Calculated properties

compound	case	theory	remark	result
anatase TiO2 with 1 Zr for Ti in 8 formula units	(001) film at -2% biaxial strain, space group P2, the ideal anatase cell's axes a ≤ b, single domain at 0 K and fixed strain	LDA	the same calculation in r2SCAN+rVV10 missed its lab check; its symmetry isn't settled	relative permittivity normal to the film between −1 and +1 MV/cm 24.7; through-thickness polarization induced by a 1 MV/cm field 2.10 μC/cm2; energy-storage density W at 1 MV/cm normal to the film 1.05 J/cm³
TiO2 (structure type: anatase)	(100) film at -1% biaxial strain, space group Imma, the ideal anatase cell's axes, single domain at 0 K and fixed strain	LDA	the same calculation in r2SCAN+rVV10 missed its lab check	relative permittivity normal to the film between −1 and +1 MV/cm 59.9; through-thickness polarization induced by a 1 MV/cm field 5.21 μC/cm2; energy-storage density W at 1 MV/cm normal to the film 2.59 J/cm³
(La, H) co-doped rutile TiO2 (1 Ti-site La and 1 interstitial H in 16 f.u.)	lowest-energy ordering found, stress-free lattice, symmetry P1, ideal rutile axes chosen so that a ≤ b, single domain, mechanically clamped response at 0 K	LDA	the same calculation in r2SCAN+rVV10 missed its lab check; the rutile cell is partly reconstructed; the rutile cell can't hold a distortion that may lower it; seems to include a switch that may be irreversible; the cell is polar, so this may be a frozen ferroelectric's response; undoped rutile TiO2 comes out much too soft	c-axis relative permittivity between −1 and +1 MV/cm 248; induced polarization at 1 MV/cm in the stiffer direction along the c axis 14.78 μC/cm2; energy-storage density W at E = 1 MV/cm (E ∥ c, stiffer polarity) 6.88 J/cm³; field-induced polarization at 1 MV/cm along c (softer field polarity) 28.99 μC/cm2; volumetric energy density stored on charging to 1 MV/cm along c with the softer bias polarity 13.43 J/cm³
rutile-type TiO2 with 1 Al on the Ti sublattice and 1 F on the O sublattice per 8-formula-unit cell	lowest-energy configuration found, (101) film epitaxially strained to IrO2, space group P1, ideal rutile axes, single domain at 0 K and constant strain	PBEsol	the same calculation in r2SCAN+rVV10 missed its lab check; for one orientation of the dopants; undoped rutile TiO2 comes out much too soft	relative permittivity normal to the film between −1 and +1 MV/cm 115; field-induced polarization perpendicular to the film at 1 MV/cm, for the stiffer field polarity 9.99 μC/cm2; ESD (1 MV/cm, field normal to film, stiffer sense) 4.77 J/cm³
perovskite phase of BaTiO3	(111) film clamped to the lattice of SrRuO3, space group R3m, pseudocubic axes a ≤ b ≤ c, single domain at 0 K and fixed strain	r2SCAN+rVV10 with PBEsol's Born charges and ε∞	this method missed its lab check; the cell is polar, so this may be a frozen ferroelectric's response	relative permittivity normal to the film between −1 and +1 MV/cm 51.5; field-induced polarization perpendicular to the film at 1 MV/cm, for the stiffer field polarity 3.84 μC/cm2; ESD (1 MV/cm, field normal to film, stiffer sense) 1.83 J/cm³
Ruddlesden-Popper Sr3Ti2O7 with 1 Al for Ti and 1 Nb for Ti in 2 formula units	lowest arrangement found, stress-free, space group Amm2, the ideal Ruddlesden-Popper cell's axes a ≤ b, single domain at 0 K and fixed strain	r2SCAN+rVV10 with PBEsol's Born charges and ε∞	this method missed its lab check	effective k value along b over ±1 MV/cm 53.5; change in polarization along b on applying 1 MV/cm 4.64 μC/cm2; energy storage density at 1 MV/cm along b 2.24 J/cm³
Sr4Ti3O10 (Ruddlesden-Popper)	(001) film at 0% biaxial strain, space group Cmce, the ideal Ruddlesden-Popper cell's axes a ≤ b, single domain at 0 K and fixed strain	LDA	the same calculation in r2SCAN+rVV10 missed its lab check	relative permittivity normal to the film between −1 and +1 MV/cm 35.5; through-thickness polarization induced by a 1 MV/cm field 3.05 μC/cm2; energy-storage density W at 1 MV/cm normal to the film 1.53 J/cm³
anatase cell of 16 TiO2 units with 1 Be and 2 Ta occupying Ti positions	lowest-energy configuration found, relaxed to zero stress, space group P1, parent anatase axes with a ≤ b, single domain at 0 K and constant strain	PBEsol	the same calculation in r2SCAN+rVV10 missed its lab check; the cell is polar, so this may be a frozen ferroelectric's response	effective k value along b over ±1 MV/cm 65.3; induced polarization ΔPb at 1 MV/cm (E ∥ b, polarity with the weaker response) 5.68 μC/cm2; charged energy density for a b-axis field of 1 MV/cm with the dielectrically stiffer polarity 2.79 J/cm³; P(1 MV/cm) − P(0) along the softer sense of b 5.70 μC/cm2; energy-storage density W at E = 1 MV/cm (E ∥ b, softer polarity) 2.79 J/cm³
perovskite LaScO3	(001) film at -3% biaxial strain, space group P21/m, pseudocubic axes a ≤ b, single domain at 0 K and fixed strain	r2SCAN+rVV10 with PBEsol's Born charges and ε∞	not checked against measurements	relative permittivity normal to the film between −1 and +1 MV/cm 34.0; through-thickness polarization induced by a 1 MV/cm field 2.92 μC/cm2; energy-storage density W at 1 MV/cm normal to the film 1.46 J/cm³
(Y, Al) co-substituted perovskite CaTiO3 (3 Y on Ca sites and 3 Al on Ti sites per 8 formula units)	single SQS cell clamped at its stress-free shape and volume, P1 space group, pseudocubic setting with a ≤ b ≤ c, one domain, T = 0 K	LDA	the same calculation in r2SCAN+rVV10 missed its lab check; the perovskite cell's tilts and polarity may come from its cation order; the cell is polar, so this may be a frozen ferroelectric's response; r2SCAN+rVV10 overestimates undoped CaTiO3's permittivity	effective k value along b over ±1 MV/cm 53.7; induced polarization ΔPb at 1 MV/cm (E ∥ b, polarity with the weaker response) 4.43 μC/cm2; charged energy density for a b-axis field of 1 MV/cm with the dielectrically stiffer polarity 2.15 J/cm³; P(1 MV/cm) − P(0) along the softer sense of b 4.90 μC/cm2; energy-storage density W at E = 1 MV/cm (E ∥ b, softer polarity) 2.43 J/cm³
perovskite CaTiO3 with 2 Y substituting for Ti and 1 O vacancy per 8 formula units	most stable configuration found, fully relaxed, P1 symmetry, pseudocubic a ≤ b ≤ c, clamped single-domain values at 0 K	LDA	the same calculation in r2SCAN+rVV10 missed its lab check; the cell is polar, so this may be a frozen ferroelectric's response; r2SCAN+rVV10 overestimates undoped CaTiO3's permittivity	effective k value along b over ±1 MV/cm 48.4; induced polarization ΔPb at 1 MV/cm (E ∥ b, polarity with the weaker response) 3.95 μC/cm2; charged energy density for a b-axis field of 1 MV/cm with the dielectrically stiffer polarity 1.98 J/cm³; P(1 MV/cm) − P(0) along the softer sense of b 4.45 μC/cm2; energy-storage density W at E = 1 MV/cm (E ∥ b, softer polarity) 2.32 J/cm³
(Al, Li) co-doped rutile TiO2 (1 Ti-site Al and 1 interstitial Li in 16 f.u.)	single-domain Cm phase, lowest-energy configuration sampled, clamped at its stress-free lattice, 0 K, parent rutile axes ordered a ≤ b	PBEsol	the same calculation in r2SCAN+rVV10 missed its lab check; the rutile cell can't hold a distortion that may lower it; undoped rutile TiO2 comes out much too soft	c-axis relative permittivity between −1 and +1 MV/cm 168; P_ind along c (E = 1 MV/cm) 14.77 μC/cm2; volumetric capacitive energy density at 1 MV cm⁻¹ along c 7.16 J/cm³
anatase TiO2 with 6 Ti replaced by Ge in a supercell of 8 formula units	one quasi-random supercell, fully relaxed lattice, C2/m symmetry, parent anatase axes a ≤ b, monodomain response at 0 K and fixed strain	r2SCAN+rVV10 with PBEsol's Born charges and ε∞	this method missed its lab check	effective k value along b over ±1 MV/cm 16.4; change in polarization along b on applying 1 MV/cm 1.37 μC/cm2; energy storage density at 1 MV/cm along b 0.68 J/cm³
perovskite SrTiO3/CaTiO3 (111) superlattice	1 and 3 cation planes in turn, stress-free, space group P21, pseudocubic axes a ≤ b ≤ c, single domain at 0 K and fixed strain	r2SCAN+rVV10 with PBEsol's Born charges and ε∞	this method missed its lab check; functionals disagree on how polar it is; the cell is polar, so this may be a frozen ferroelectric's response; omits the quantum motion that keeps real SrTiO3 non-polar	out-of-plane εr between E = ±1 MV/cm 236; dielectric polarisation induced along the layer normal by a 1 MV cm⁻¹ field 20.80 μC/cm2; energy-storage density W at E = 1 MV/cm (E ⊥ layers) 7.83 J/cm³
(La, Al) co-substituted perovskite SrTiO3 (1 La on Sr sites and 1 Al on Ti sites per 8 formula units)	single SQS cell clamped at its stress-free shape and volume, P1 space group, pseudocubic setting with a ≤ b ≤ c, one domain, T = 0 K	LDA	the same calculation in r2SCAN+rVV10 missed its lab check; the cell is polar, so this may be a frozen ferroelectric's response; omits the quantum motion that keeps real SrTiO3 non-polar	effective dielectric constant along the a axis over a ±1 MV/cm field range 120; field-induced polarization along a at 1 MV/cm (stiffer sense) 10.31 μC/cm2; Wst (1 MV/cm, E ∥ a, stiffer sense) 4.60 J/cm³; polarization change ΔP along a under 1 MV/cm applied in the dielectrically softer sense 10.71 μC/cm2; dielectric energy density under 1 MV/cm applied in the more polarizable sense along a 4.76 J/cm³
rutile TiO2 supercell (8 formula units) containing 1 oxygen vacancy and 2 La substituting for Ti	(110) film with in-plane lattice fixed to SnO2, most favorable arrangement found, P1 symmetry, a ≤ b in the ideal rutile frame, one domain, fixed-cell response at 0 K	LDA	the same calculation in r2SCAN+rVV10 missed its lab check; the rutile cell is probably only metastable; the rutile cell is partly reconstructed; functionals disagree on how polar it is; for one orientation of the dopants; undoped rutile TiO2 comes out much too soft	relative permittivity normal to the film between −1 and +1 MV/cm 16.1; through-thickness polarization induced by a 1 MV/cm field 1.34 μC/cm2; energy-storage density W at 1 MV/cm normal to the film 0.67 J/cm³
Sr3Ti2O7 (Ruddlesden-Popper)	(001) layer, +1% equibiaxial strain, I4/mmm monodomain, Ruddlesden-Popper aristotype axes a ≤ b, constant-strain conditions at 0 K	r2SCAN+rVV10 with PBEsol's Born charges and ε∞	this method missed its lab check; functionals disagree on whether it's polar	relative permittivity normal to the film between −1 and +1 MV/cm 25.9; through-thickness polarization induced by a 1 MV/cm field 2.20 μC/cm2; energy-storage density W at 1 MV/cm normal to the film 1.10 J/cm³
rock-salt polymorph of MgO	(001) thin film, -2% in-plane biaxial strain, I4/mmm, pseudocubic setting with a ≤ b, single domain, clamped cell, 0 K	LDA	not checked against measurements; r2SCAN+rVV10 misses the rise in permittivity seen in real (Be,Mg)O films	relative permittivity normal to the film between −1 and +1 MV/cm 11.7; through-thickness polarization induced by a 1 MV/cm field 0.95 μC/cm2; energy-storage density W at 1 MV/cm normal to the film 0.48 J/cm³
a (100) superlattice of rutile TiO2 and GeO2	1 and 1 cation planes in turn, stress-free, space group Cmmm, the ideal rutile cell's axes, single domain at 0 K and fixed strain	PBEsol	the same calculation in r2SCAN+rVV10 missed its lab check; undoped rutile TiO2 comes out much too soft	out-of-plane εr between E = ±1 MV/cm 32.4; dielectric polarisation induced along the layer normal by a 1 MV cm⁻¹ field 2.78 μC/cm2; energy-storage density W at E = 1 MV/cm (E ⊥ layers) 1.39 J/cm³
a (110) superlattice of perovskite SrTiO3 and BaTiO3	2 and 2 cation planes in turn, stress-free, space group Pc, pseudocubic axes a ≤ b, single domain at 0 K and fixed strain	r2SCAN+rVV10 with PBEsol's Born charges and ε∞	this method missed its lab check; seems to include a switch that may be irreversible; the cell is polar, so this may be a frozen ferroelectric's response; omits the quantum motion that keeps real SrTiO3 non-polar	out-of-plane εr between E = ±1 MV/cm 356; dielectric polarisation induced along the layer normal by a 1 MV cm⁻¹ field 31.45 μC/cm2; energy-storage density W at E = 1 MV/cm (E ⊥ layers) 6.11 J/cm³
TiO2 with a rutile-type crystal structure	(100) film strained 25% of the way to the lattice of RuO2, space group Pnn2, the ideal rutile cell's axes, single domain at 0 K and fixed strain	PBEsol	the same calculation in r2SCAN+rVV10 missed its lab check; functionals disagree on whether it's polar; the cell is polar, so this may be a frozen ferroelectric's response; undoped rutile TiO2 comes out much too soft	relative permittivity normal to the film between −1 and +1 MV/cm 314; through-thickness polarization induced by a 1 MV/cm field 27.70 μC/cm2; energy-storage density W at 1 MV/cm normal to the film 10.91 J/cm³
rutile TiO2 supercell (8 formula units) containing 1 oxygen vacancy and 2 Ga substituting for Ti	single-domain epitaxial (110) film at 0 K, biaxial strain of 0%, fixed cell, most stable of the arrangements tested, Cm phase, ideal rutile frame with a ≤ b	LDA	the same calculation in r2SCAN+rVV10 missed its lab check; functionals disagree on whether it's polar; for one orientation of the dopants; undoped rutile TiO2 comes out much too soft	relative permittivity normal to the film between −1 and +1 MV/cm 79.3; field-induced polarization perpendicular to the film at 1 MV/cm, for the stiffer field polarity 6.03 μC/cm2; ESD (1 MV/cm, field normal to film, stiffer sense) 2.85 J/cm³
perovskite LaLuO3	(001) film at +3% biaxial strain, space group P21/m, pseudocubic axes a ≤ b, single domain at 0 K and fixed strain	LDA	not checked against measurements	relative permittivity normal to the film between −1 and +1 MV/cm 24.1; through-thickness polarization induced by a 1 MV/cm field 2.05 μC/cm2; energy-storage density W at 1 MV/cm normal to the film 1.02 J/cm³
perovskite phase of GdScO3	(001) thin film, +1% in-plane biaxial strain, P21/m, pseudocubic setting with a ≤ b, single domain, clamped cell, 0 K	r2SCAN+rVV10 with PBEsol's Born charges and ε∞	not checked against measurements	relative permittivity normal to the film between −1 and +1 MV/cm 22.5; through-thickness polarization induced by a 1 MV/cm field 1.90 μC/cm2; energy-storage density W at 1 MV/cm normal to the film 0.96 J/cm³
rutile cell of 8 TiO2 formula units in which 1 Ga and 1 Ta occupy Ti sites	single-domain Cm phase, lowest-energy configuration sampled, clamped at its stress-free lattice, 0 K, parent rutile axes ordered a ≤ b	PBEsol	the same calculation in r2SCAN+rVV10 missed its lab check; the cell is polar, so this may be a frozen ferroelectric's response; undoped rutile TiO2 comes out much too soft	effective k value along b over ±1 MV/cm 154; induced polarization ΔPb at 1 MV/cm (E ∥ b, polarity with the weaker response) 12.99 μC/cm2; charged energy density for a b-axis field of 1 MV/cm with the dielectrically stiffer polarity 6.13 J/cm³; P(1 MV/cm) − P(0) along the softer sense of b 14.08 μC/cm2; energy-storage density W at E = 1 MV/cm (E ∥ b, softer polarity) 6.81 J/cm³
rutile TiO2–SiO2 with (001) superlattice ordering	7/1 cation-layer stacking, stress-free C2/m structure, ideal rutile axes, a ≤ b, monodomain, clamped-cell response at 0 K	r2SCAN+rVV10 with PBEsol's Born charges and ε∞	this method missed its lab check; undoped rutile TiO2 comes out much too soft	out-of-plane εr between E = ±1 MV/cm 125; dielectric polarisation induced along the layer normal by a 1 MV cm⁻¹ field 11.02 μC/cm2; energy-storage density W at E = 1 MV/cm (E ⊥ layers) 5.40 J/cm³
Ba-doped SrTiO3 perovskite (4 Ba replacing Sr per 8 f.u.)	one quasi-random cell, (111) film at +2% biaxial strain, space group Cc, pseudocubic axes a ≤ b ≤ c, single domain at 0 K and fixed strain	PBEsol	the same calculation in r2SCAN+rVV10 missed its lab check; for one orientation of the dopants; the cell is polar, so this may be a frozen ferroelectric's response; omits the quantum motion that keeps real SrTiO3 non-polar	relative permittivity normal to the film between −1 and +1 MV/cm 58.0; field-induced polarization perpendicular to the film at 1 MV/cm, for the stiffer field polarity 4.98 μC/cm2; ESD (1 MV/cm, field normal to film, stiffer sense) 2.47 J/cm³
perovskite BaTiO3 with 1 Al_Ti and 1 Ta_Ti substitutions in 8 formula units	Cm symmetry, lowest in energy of the configurations tested, zero-stress cell, axes apc ≤ bpc ≤ cpc, single domain at constant strain and 0 K	r2SCAN+rVV10 with PBEsol's Born charges and ε∞	this method missed its lab check; seems to include a switch that may be irreversible; the cell is polar, so this may be a frozen ferroelectric's response	effective k value along b over ±1 MV/cm 108; induced polarization ΔPb at 1 MV/cm (E ∥ b, polarity with the weaker response) 5.01 μC/cm2; charged energy density for a b-axis field of 1 MV/cm with the dielectrically stiffer polarity 2.39 J/cm³; P(1 MV/cm) − P(0) along the softer sense of b 13.85 μC/cm2; energy-storage density W at E = 1 MV/cm (E ∥ b, softer polarity) 5.47 J/cm³
rutile TiO2–HfO2 with (110) superlattice ordering	2/1 cation-layer stacking, stress-free P-1 structure, ideal rutile axes, a ≤ b, monodomain, clamped-cell response at 0 K	r2SCAN+rVV10 with PBEsol's Born charges and ε∞	this method missed its lab check; the rutile cell can't hold a distortion that may lower it; undoped rutile TiO2 comes out much too soft	out-of-plane εr between E = ±1 MV/cm 59.0; dielectric polarisation induced along the layer normal by a 1 MV cm⁻¹ field 5.13 μC/cm2; energy-storage density W at E = 1 MV/cm (E ⊥ layers) 2.54 J/cm³
Lu-doped anatase TiO2 with 2 Lu substituting for Ti and 1 oxygen vacancy per 16 formula units	lowest-energy configuration found, relaxed to zero stress, space group P1, parent anatase axes with a ≤ b, single domain at 0 K and constant strain	r2SCAN+rVV10 with PBEsol's Born charges and ε∞	this method missed its lab check; functionals disagree on whether it's polar; the cell is polar, so this may be a frozen ferroelectric's response	effective dielectric constant along the a axis over a ±1 MV/cm field range 67.2; field-induced polarization along a at 1 MV/cm (stiffer sense) 5.00 μC/cm2; Wst (1 MV/cm, E ∥ a, stiffer sense) 2.24 J/cm³; polarization change ΔP along a under 1 MV/cm applied in the dielectrically softer sense 6.72 μC/cm2; dielectric energy density under 1 MV/cm applied in the more polarizable sense along a 2.26 J/cm³
rock-salt MgO	(111) film clamped to the lattice of VN, space group R-3m, pseudocubic axes a ≤ b ≤ c, single domain at 0 K and fixed strain	r2SCAN+rVV10 with PBEsol's Born charges and ε∞	not checked against measurements; r2SCAN+rVV10 misses the rise in permittivity seen in real (Be,Mg)O films	relative permittivity normal to the film between −1 and +1 MV/cm 8.55; through-thickness polarization induced by a 1 MV/cm field 0.67 μC/cm2; energy-storage density W at 1 MV/cm normal to the film 0.33 J/cm³
Hf-doped CaTiO3 perovskite (6 Hf replacing Ti per 8 f.u.)	single SQS cell clamped at its stress-free shape and volume, P1 space group, pseudocubic setting with a ≤ b ≤ c, one domain, T = 0 K	r2SCAN+rVV10 with PBEsol's Born charges and ε∞	not checked against measurements; the cell is polar, so this may be a frozen ferroelectric's response; r2SCAN+rVV10 overestimates undoped CaTiO3's permittivity	effective dielectric constant along the a axis over a ±1 MV/cm field range 46.7; change in a-axis polarization from 0 to 1 MV/cm 4.05 μC/cm2; stored energy density ∫E dP from 0 to 1 MV/cm along a 2.01 J/cm³